Computed values

Experimentally, W (Im-3m) has a mean surface energy of 2.9 J/m² (crystal-vapor). Within LDA on rescaled PBEsol geometries, the (211) surface of W [#229] (no reconstruction) (remark: not checked against measurements) is found to have a surface energy of 3.86 J/m2.
Within r2SCAN, a Zn atom (bonded to 4 O at 1.94 to 2.05 Å) (the higher in coupling of 2 such) in amorphous InGaZnO_x (In/Ga/Zn molar ratio 1/3/6) (defect-free quenched configuration #7) (remark: such values missed their lab check; a learned potential made the glass) is found to have a C_Q (e²qQ/h) of ⁶⁷Zn of 11.3 MHz and an asymmetry ηQ of the quadrupole coupling tensor of 0.77.
Al-N bond breaking by H2O in the water-solvated AlF2(H2O)-NHAl(OH)2(H2O) cluster model of AlN (hydrolysis in pure H₂O, 3 explicit waters in addition to the reactants) was studied in r2SCAN-D4/SMD//B3LYP-D4 (remark: this method missed its lab check; the change with temperature is unreliable; the metal has fewer neighbors than in many solids, so may react far more easily than its film; the metal may hold too few waters; ωB97M-V's barriers on metals are below measured ones; forms with a further bridge, which can be much lower, were left out), where its base-10 logarithm of the per-bond Eyring rate (s⁻¹) in neat water at 80 °C equals 4.5 and its base-10 logarithm of the per-bond Eyring rate (s⁻¹) in neat water at 160 °C equals 6.1.
N2 on Me-amd-precovered Ru(0001) (3.1 Me-amd/nm²) (1.59 nm² cell, Me-amd: N,N'-dimethylacetamidinate) was studied in r2SCAN+rVV10//rev-vdW-DF2 (remark: the same calculation in rev-vdW-DF2 missed its lab check on clean surfaces), where its adsorption energy, with more negative values meaning stronger binding equals -0.93 eV.
Si randomly substituted for Al in intermetallic NiAl [#221] (Al-site fraction 50%, overall site fraction 25.0/100) was studied in PBEsol, where its Fermi-level DOS per atom equals 0.26 states/(eV atom).
The band of the O-H stretch of OH bonded to Si (one mode per cell) at the reacting site after the step O-HfCl3* + tBuOH → O-HfCl2(OtBu)* + HCl (earlier: HfCl4 binds at O-H and loses Cl as HCl) on α-cristobalite SiO2(101) with 4.9 single silanols per nm² (1.6 nm² cell) was studied in PBEsol (remark: such values missed their lab check in r2SCAN+rVV10; the product may have lower forms), where its vibrational frequency in the harmonic approximation equals 3625 1/cm.
Within r2SCAN, an O atom (bonded to 2 In and 1 Zn; to 2 In and 2 Zn without the defect; 2.88 Å from the defect) at an O vacancy with one H 2.9 Å away (charge -1; as H on metal; the missing O was bonded to 1 In and 3 Zn; the metals nearest to the vacant site are Zn at 1.5 Å, Zn at 1.6 Å, Zn at 1.9 Å, In at 2.7 Å and In at 2.9 Å) in amorphous ternary oxide containing indium and zinc in a mole ratio of 1 to 2 (remark: such values missed their lab check; a learned potential made the glass; metals trap two of the electrons, and in HSE06 such forms are almost never as stable as charge +1) is found to have a ¹⁷O quadrupole coupling C_Q (eQV_zz/h) of 3.82 MHz and an asymmetry ηQ of the quadrupole coupling tensor of 0.27.
Within HSE06, an O atom (bonded to 3 Si at 1.81 to 1.84 Å; 0.4 Å from the defect's centre; 2.6 Å into the 4H-SiC from the interface) at a C vacancy (charge 0; 2.2 Å into the 4H-SiC from the interface) in a stack of SiO2 on (11-20)-oriented SiC (4H polytype) (remark: one small model of the interface; atoms move off their sites) is found to have an O IAO charge (ground state) of -0.78 e.
Hf on Al's site next to Ti on Al's site in wurtzite AlN [P63mc] (charge +1, spin 1/2, about Cs symmetry, nucleus: Hf with 5 N at 2.01 to 2.90 Å, part of the defect, 3.15 Å from the atom with the most spin) was studied in PBEsol on HSE06 geometries, where its local spin population from Voronoi analysis equals 0.066 electrons.
InSb (F-43m) with Si on 6.25% of the Sb sites (9.0×10²⁰ cm⁻³) (periodic array of neutral dopants, at the undoped r2SCAN+rVV10 lattice, no spin-orbit coupling) was studied in r2SCAN (remark: the same calculation in HSE06 missed its lab check), where its calculated change in Eg on adding as many holes to the undoped host in jellium equals 0.008 eV, its absorption-edge blueshift for the pristine host with as many holes and a uniform compensating background equals 0.621 eV, its hole optical mass in the jellium-doped pure host at equal carrier density equals 0.404 m_e and its unscreened ħω_p (undoped host, same hole concentration in jellium) equals 1.75 eV.
the formation of Sc(SiHCl2)Cl2 from ScCl3 and SiHCl via gas-phase insertion was studied in PW6B95-D3(BJ)//ωB97X-D3(BJ) (remark: the same calculation in ωB97M-V missed its lab check on transition metals' reaction enthalpies; a species has a lower isomer; the bond is only partly broken in the product), where its H(products) − H(reactants) at 298 K equals -133.6 kJ mol⁻¹.
Within HSE06, the complex formed by a strontium-on-hafnium substitution and a vacant oxygen site (Sr_Hf–Va_O) in ferroelectric orthorhombic HfO2 (lowest-energy configuration for each charge state) (remark: not checked against measurements) is found to have a lowest principal value of the force dipole tensor at defect charge q = 0 (positive when it dilates the crystal) of 9.8 eV, a median of the three elastic dipole tensor eigenvalues for the defect with charge 0 (positive when the crystal tends to expand) of 11.5 eV and a largest principal value of the elastic dipole tensor in charge state 0 (positive for lattice expansion) of 16.4 eV.
Li/Hf co-doped zinc-blende AlN (2.08% Li and 4.17% Hf, as fractions of cation sites) (zero external stress, random alloy modelled by one Al45Hf2LiN48 SQS) was studied in r2SCAN+rVV10 (remark: not checked against measurements), where its ΔE vs. wurtzite (B4) equals 62.1 meV per formula unit.
A palladium interstitial defect (Pd_i) in MgAl2O4 spinel [#227] was studied in HSE06 (remark: a further charge may be stable; a lower state may be missing; this method missed its lab check), where its q_min (lowest stable charge state) equals -2 e.
Within HSE06, an O vacancy near the interface in ZrO2/SiO2/Si(001) (d = 0.1 Å on the amorphous ZrO2 side of interface 3 (second SiO2/ZrO2 interface), bonded to 1 Si and 2 Zr) (remark: one site in one model; one charge is only metastable; this method missed its lab check; includes rebonding) is found to have a mass-weighted atomic displacement on charge capture or emission, ΔQ (+1/0) of 9.0 amu^½ Å.
A manganese-on-barium substitution (Mn_Ba) in rhombohedral BaTiO3 was studied in HSE06 (remark: less sure for a partly filled d or f shell; the host's gap is unsure; this method missed its lab check), where its (+/0) charge transition level above the VBM equals 2.44 eV, its (+/0) charge transition level below the CBM equals 1.72 eV, its (0/-) charge transition level above the VBM equals 3.71 eV and its (0/-) charge transition level below the CBM equals 0.45 eV.
the transition state in the aqueous cleavage of the Si-Si bond of SiH3-SiH3 (a cluster model of silicon) by HF2⁻ (6 further explicit waters, etchant at 1 mol/L, direct path with no adduct; at this point: Si-F forms, Si-Si breaks and 2 H transfers) was studied in ωB97M-V/SMD//B3LYP-D4, where its Si-Si WBO (bond to leaving group) equals 0.12, its charge of the central Si in Knizia's intrinsic atomic orbital scheme equals 1.02 e, its IAO charge on the leaving Si equals -0.08 e and its Wiberg bond index of the forming Si–F bond equals 0.57.
Within RPBE, an O vacancy in the interface region of SiO2 on relaxed Si0.25Ge0.75(001) (0.1 Å into the Si0.25Ge0.75 from interface 1, total charge 0, reaction: Si-Si + HF → Si-F + H-Si) (remark: one path at one site in one model; an end point may not be fully relaxed; the path dips below its end; not checked against measurements) is found to have an energy of the reaction-path end point relative to the neutral site and HF at infinite separation of 0.60 eV.
Within r2SCAN+rVV10, monoclinic P21/c Hf0.5Zr0.5O2 with 12.5% cation-site Ho doping and 3.12% of O sites vacant for charge compensation (zero external stress, random alloy modelled by one Hf14Zr14Ho4O62 SQS) is found to have a density (ρ) of 7.978 g/cm^3 and an effective polar optical phonon frequency of 337 1/cm.
Within r2SCAN+rVV10, the reaction O-H* + ZnEt2 → O-ZnEt* + C2H6 (first ligand exchange) on hydroxylated m-ZrO2(-111) surface bearing 2.3 terminal and 2.3 bridging OH plus 2.3 H2O per nm² (lateral cell area of 1.33 nm²) (remark: other bonds change too) is found to have a qB(reacting H, TS) of 0.47 e, a qB(reacting Zn, TS) of 1.08 e and a qB(reacting C, TS) of -0.40 e.
Within ωB97X-D3(BJ), gaseous SbCl2(NiPr2)⁻ (doublet, anion of: dichloro(diisopropylamido)antimony) is found to have a centre-to-ligand Sb–Cl distance of 2.649 Å, an interatomic distance d(Sb-N) of 2.015 Å, a Cl–Sb–Cl angle of 175 degrees and an angle between the Sb–Cl and Sb–N bonds of 92 degrees.
The reaction HfI4* → Hf vacancy + HfI4(g) at a top Hf atom (originally bonded to 6 F) on amorphous-state HfOF2 (A = 1.39 nm² per surface cell) was studied in RPBE//r2SCAN+rVV10 (remark: not checked against measurements; a state may be metastable; one site of one small amorphous model), where its desorption energy of the volatile etch product equals -0.92 eV.
Rh growth on Rh(211) by thermal ALD with (1,3-cyclohexadiene)(ethylcyclopentadienyl)rhodium followed by HCOOH (doses: 10 Pa for 2 s then 100 Pa for 10 s, with 5 s purges, chd: 1,3-cyclohexadiene) was studied in a mean-field microkinetic model on rev-vdW-DF2 (worse than guessing on published processes) (remark: this model missed its lab check; every site acts as a step edge in the model; the precursor already loosens a ligand as it lands; the model has no sink for the precursor's carbon, so any that stays limits growth; no growth of Rh, with solid C favoured; that may be false, as this functional puts deposition too far uphill), where its net number of Rh atoms deposited per unit area per cycle at 100 °C equals 0.00 atoms/nm², its net number of Rh atoms deposited per unit area per cycle at 200 °C equals 0.00 atoms/nm² and its net number of Rh atoms deposited per unit area per cycle at 300 °C equals 0.14 atoms/nm².
A nickel-on-silicon substitution (Ni_Si) in β-SiC (3C polytype, charge +1, spin 1/2, about C3v symmetry, nucleus: C with 4 Si at 1.88 to 1.89 Å, 4.72 Å from the atom with the most spin, mean of 3 alike) was studied in DD-PBE0 on HSE06 geometries, where its isotropic ¹³C hyperfine coupling constant equals 8.93 MHz, its b(¹³C) (where A∥ = a + 2b) equals 2.72 MHz and its local spin population from Voronoi analysis equals 0.024 electrons.